Computed values

AcO8Se2Tl (No. 12) / r²SCAN / effective electron mass in the b direction: 0.58 m0 / electron effective mass along [100]: 0.69 m0 / me* (⊥ ab): 0.79 m0